Q: What does r2SCAN give for Sr2LaFe3O9 (space group P-3m1)?
A: The a-axis lattice constant is 5.449 angstrom, the length of lattice vector c is 6.668 angstrom, the calculated density is 6.060 g cm⁻³, the average distance from each atom to its closest neighbor is 2.080 angstrom, the shortest bond length from Fe to its first coordination sphere is 1.918 angstrom and the longest Fe bond length in the first coordination shell is 1.932 angstrom.